crystal & symmetry & method & result \\
\hline
La2Ni4IrSn3 & P-4m2 & r2SCAN meta-GGA & mean Bader charge on lanthanum atoms 1.56 e; mean Bader charge on nickel atoms -0.45 e; mean Bader charge on iridium atoms -1.00 e; mean Bader charge on tin atoms -0.11 e \\
Er2Ni12As7 & P-6 & r2SCAN meta-GGA & mean Bader charge on erbium atoms 1.65 e; mean Bader charge on nickel atoms 0.04 e; mean Bader charge on arsenic atoms -0.53 e \\
TiMo2Si6 & C222, No. 21 & r2SCAN meta-GGA & mean Bader charge on titanium atoms 1.25 e; mean Bader charge on molybdenum atoms 0.22 e; mean Bader charge on silicon atoms -0.28 e \\
Y7Pt2Se2 & Imm2, No. 44 & r2SCAN meta-GGA & mean Bader charge on yttrium atoms 1.35 e; mean Bader charge on platinum atoms -3.07 e; mean Bader charge on selenium atoms -1.66 e \\